Computed values

transition-state theory on ωB97M-V//r2SCAN+rVV10 gives the etch step (*Ge)3GeBr + H2O(g) → (*Ge)2GeBr(OH) + *GeH (H2O breaking the Ge-Ge back bond) on Ge(111) with every top Ge atom bearing a single H (1.25 nm² cell) (remark: r2SCAN+rVV10 missed its lab check on barriers) a base-10 logarithm of the forward rate per unoccupied site in s⁻¹, from the gas at 1 Torr, 25 °C of -34.3, a base-10 logarithm of the forward rate per unoccupied site in s⁻¹, from the gas at 1 Torr, 250 °C of -18.6, a base-10 logarithm of the forward rate per unoccupied site in s⁻¹, from the gas at 1 Torr, 600 °C of -10.0, a log10 k (k in s⁻¹) at 25 °C, starting from the adsorbed state of -28.3 and a log10 k (k in s⁻¹) at 250 °C, starting from the adsorbed state of -11.7.
transition-state theory on HSE06-D3(BJ)//r2SCAN+rVV10 with a ωB97M-V cluster correction gives the reaction AlCH3(g) + H* → AlH(CH3)* (insertion in a surface bond) at a surface Si atom on H-terminated 4H-SiC(11-20) (1.07 nm² cell) (remark: not checked against measurements) a log10 of the gas-surface reaction rate per available site (s⁻¹) at a reactant partial pressure of 1 Torr and 1100 °C of -0.2, a log10 of the gas-surface reaction rate per available site (s⁻¹) at a reactant partial pressure of 1 Torr and 1350 °C of 0.3, a log10 of the gas-surface reaction rate per available site (s⁻¹) at a reactant partial pressure of 1 Torr and 1600 °C of 0.8, a log10 k for the surface reaction of the adsorbed reactant (k in s⁻¹, 1100 °C) of 7.0, a log10 k for the surface reaction of the adsorbed reactant (k in s⁻¹, 1350 °C) of 7.7 and a log10 k for the surface reaction of the adsorbed reactant (k in s⁻¹, 1600 °C) of 8.3.
transition-state theory on HSE06-D3(BJ)//r2SCAN+rVV10 gives the ligand transfer F* + TaCl5 → Cl* + TaFCl4, which hands Cl to a top Al atom (originally bonded to 3 O and 3 F) on fluorinated α-Al2O3(0001) with 15.3 F/nm² (1.37 nm² cell) (remark: r2SCAN+rVV10 missed its lab check on barriers; a lower path may exist; a surface atom is also pulled from its site; the products lie above the transition state) a base-10 logarithm of the forward rate per unoccupied site in s⁻¹, from the gas at 1 Torr, 150 °C of -21.6, a base-10 logarithm of the forward rate per unoccupied site in s⁻¹, from the gas at 1 Torr, 250 °C of -17.3, a base-10 logarithm of the forward rate per unoccupied site in s⁻¹, from the gas at 1 Torr, 350 °C of -14.3, a log10 k (k in s⁻¹) at 150 °C, starting from the adsorbed state of -15.5, a log10 k (k in s⁻¹) at 250 °C, starting from the adsorbed state of -10.1 and a log10 k (k in s⁻¹) at 350 °C, starting from the adsorbed state of -6.4.
transition-state theory on rev-vdW-DF2//r2SCAN+rVV10 gives the reaction O-AlMeCl* + NH2 → O-AlCl(CH2)* + NH3 (hydrogen abstraction by a radical; following O-H* + AlMe2Cl → O-AlMeCl* + CH4; the grafted Al is bonded to one O and one OH of the surface) on α-cristobalite SiO2(101) slab with 4.9 single Si–OH groups per square nanometer of surface (1.63 nm² cell) (remark: not checked against measurements; a lower path may exist; depends by tenths of an eV on whether the radical is hydrogen-bonded; depends on whether the radical takes a hydrogen bond) a log10 of the gas-surface reaction rate per available site (s⁻¹) at a reactant partial pressure of 1 Torr and 100 °C of 3.0, a log10 of the gas-surface reaction rate per available site (s⁻¹) at a reactant partial pressure of 1 Torr and 200 °C of 3.1, a log10 of the gas-surface reaction rate per available site (s⁻¹) at a reactant partial pressure of 1 Torr and 300 °C of 3.1 and a log10 of the gas-surface reaction rate per available site (s⁻¹) at a reactant partial pressure of 1 Torr and 400 °C of 3.2.
transition-state theory on RPBE//r2SCAN+rVV10 gives the reaction O-H* + ZnEt2 → O-ZnEt* + C2H6 (first ligand exchange) on OH/H-terminated Si0.5Ge0.5(100), OH on the dimer Si and H on the dimer Ge, alternating sides along the row (1.22 nm² cell) (remark: r2SCAN+rVV10 missed its lab check on barriers; one random arrangement of the alloy) a log10 of the rate in s⁻¹ per unoccupied site for gas-phase reactant at 1 Torr crossing the barrier at 100 °C of -14.4, a log10 of the rate in s⁻¹ per unoccupied site for gas-phase reactant at 1 Torr crossing the barrier at 200 °C of -11.4, a log10 of the rate in s⁻¹ per unoccupied site for gas-phase reactant at 1 Torr crossing the barrier at 300 °C of -9.4 and a log10 of the rate in s⁻¹ per unoccupied site for gas-phase reactant at 1 Torr crossing the barrier at 400 °C of -8.0.
transition-state theory on HSE06-D3(BJ)//r2SCAN+rVV10 predicts that the etch step Br2(g) → Br (held as an anion, near the surface but with no covalent bond to it) + Br (on the site's own Si and its neighbour Si), with the surface's Si-Si (the named bond) parted (the first reaction of Br2 near the Si-Si chain bond of (*Si)(*SiH)SiBr2; once the site has reacted with 1 HBr) on H-covered Si(110) with one adatom bound to each topmost Si (1.25 nm² cell) (remark: r2SCAN+rVV10 missed its lab check on barriers; another bond may react more easily) has a log10 of the forward rate per vacant site (s⁻¹) from the gas at a reactant partial pressure of 1 Torr and 25 °C of -2.4, a log10 of the forward rate per vacant site (s⁻¹) from the gas at a reactant partial pressure of 1 Torr and 250 °C of -0.5, a log10 of the forward rate per vacant site (s⁻¹) from the gas at a reactant partial pressure of 1 Torr and 600 °C of 0.7, a log₁₀ of the surface reaction rate constant k (s⁻¹) from the adsorbed state at 25 °C of 1.6, a log₁₀ of the surface reaction rate constant k (s⁻¹) from the adsorbed state at 250 °C of 6.3 and a log₁₀ of the surface reaction rate constant k (s⁻¹) from the adsorbed state at 600 °C of 8.7.
transition-state theory on HSE06-D3(BJ)//r2SCAN+rVV10 with a ωB97M-V cluster correction gives the etch step (*C)3CH + HCl(g) → (*C)3CCl + H2(g) (HCl replacing H) on H-passivated diamond(111), one H on each top C atom (0.88 nm² cell) (remark: r2SCAN+rVV10 missed its lab check on barriers; the saddle may be that of another motion) a log10 of the forward rate per vacant site (s⁻¹) from the gas at a reactant partial pressure of 1 Torr and 25 °C of -45.5, a log10 of the forward rate per vacant site (s⁻¹) from the gas at a reactant partial pressure of 1 Torr and 250 °C of -23.9, a log10 of the forward rate per vacant site (s⁻¹) from the gas at a reactant partial pressure of 1 Torr and 600 °C of -12.1 and a log₁₀ of the surface reaction rate constant k (s⁻¹) from the adsorbed state at 25 °C of -39.5.
transition-state theory on RPBE//r2SCAN+rVV10 gives the ligand transfer Cl* + HBr → Br* + HCl, which hands Br to a top Hf atom (originally bonded to 4 O and 3 Cl) on chlorinated monoclinic HfO2(-111), with 9.2 Cl per nm² (1.31 nm² cell) (remark: r2SCAN+rVV10 missed its lab check on barriers; a lower path may exist; includes the strain of a crowded layer) a base-10 logarithm of the forward rate per unoccupied site in s⁻¹, from the gas at 1 Torr, 150 °C of -17.4, a base-10 logarithm of the forward rate per unoccupied site in s⁻¹, from the gas at 1 Torr, 250 °C of -13.6 and a base-10 logarithm of the forward rate per unoccupied site in s⁻¹, from the gas at 1 Torr, 350 °C of -11.1.
transition-state theory on r2SCAN+rVV10 gives the ligand transfer O* + SO2Cl2 → O-SO2Cl* + Cl*, which hands Cl to a top W atom (originally bonded to 5 O) on clean m-WO3(001) (1.08 nm² cell) (remark: not checked against measurements) a base-10 logarithm of the forward rate per unoccupied site in s⁻¹, from the gas at 1 Torr, 150 °C of -12.9, a base-10 logarithm of the forward rate per unoccupied site in s⁻¹, from the gas at 1 Torr, 250 °C of -10.3, a base-10 logarithm of the forward rate per unoccupied site in s⁻¹, from the gas at 1 Torr, 350 °C of -8.6, a log10 k (k in s⁻¹) at 150 °C, starting from the adsorbed state of -9.8, a log10 k (k in s⁻¹) at 250 °C, starting from the adsorbed state of -5.5 and a log10 k (k in s⁻¹) at 350 °C, starting from the adsorbed state of -2.7.
transition-state theory on HSE06-D3(BJ)//r2SCAN+rVV10 with a CCSD(T) cluster correction gives the reaction N-SiH2(NMe2)* + NH3 → N-SiH2(NH2)* + HNMe2 (co-reactant's ligand exchange; following N-H* + SiH2(NMe2)2 → N-SiH2(NMe2)* + HNMe2; the grafted Si is bonded to one NH of the surface) on (0001) face of β-Si3N4 bearing 6.0 NH2 and 6.0 NH per 100 Å² (1.50 nm² cell) (remark: r2SCAN+rVV10 missed its lab check on barriers) a log10 of the gas-surface reaction rate per available site (s⁻¹) at a reactant partial pressure of 1 Torr and 100 °C of -15.1, a log10 of the gas-surface reaction rate per available site (s⁻¹) at a reactant partial pressure of 1 Torr and 200 °C of -11.4, a log10 of the gas-surface reaction rate per available site (s⁻¹) at a reactant partial pressure of 1 Torr and 300 °C of -9.0, a log10 of the gas-surface reaction rate per available site (s⁻¹) at a reactant partial pressure of 1 Torr and 400 °C of -7.3, a log10 k for the surface reaction of the adsorbed reactant (k in s⁻¹, 100 °C) of -10.3 and a log10 k for the surface reaction of the adsorbed reactant (k in s⁻¹, 200 °C) of -6.1.
transition-state theory on ωB97M-V//r2SCAN+rVV10 gives the reaction GeH4(g) → GeH3* + H* (dissociative adsorption; GeH3 goes to the Al atom and H to the N atom) at two top atoms that face each other across a trough (bare Al and bare N) on clean AlN(10-10) (1.23 nm² cell) (remark: r2SCAN+rVV10 missed its lab check on barriers) a log10 of the rate in s⁻¹ per unoccupied site for gas-phase reactant at 1 Torr crossing the barrier at 1100 °C of 3.3, a log10 of the rate in s⁻¹ per unoccupied site for gas-phase reactant at 1 Torr crossing the barrier at 1350 °C of 3.4, a log10 of the rate in s⁻¹ per unoccupied site for gas-phase reactant at 1 Torr crossing the barrier at 1600 °C of 3.5, a log10 k (s⁻¹) for barrier crossing from the adsorbed state, 1100 °C of 10.8, a log10 k (s⁻¹) for barrier crossing from the adsorbed state, 1350 °C of 11.1 and a log10 k (s⁻¹) for barrier crossing from the adsorbed state, 1600 °C of 11.3.